[r2SCAN+U] Pb2Fe2O5 in I-4m2: maximum local magnetic moment = 3.64 μ_B, volume magnetization μ_0M = 0.00 T, energy advantage of parallel spin alignment over the best alternative arrangement = -354 meV per magnetic atom
[r2SCAN+rVV10] Cl4LaNa in P3, spin-paired calculation: crystallographic density D_x = 3.53 g/cc, cohesive energy (E_coh) = 4.39 eV atom⁻¹
[HSEsol] BiTh3Se4I in Pm: theoretical energy band gap = 0.29 eV
[r2SCAN+rVV10] MnP-type AsMo: net magnetic moment μ = 0.00 μB per atom